Compound, Space group, System, Functional, Net spin moment of the cell [μB], Largest spin moment on one atom [μB]
ordered LiTa0.5Nb0.5O3, R3, "neutral Ta on the Li site (Ta_Li) (site 1 of 2), periodic cell with 40 atoms", DFT-PBE, 1.997, 0.320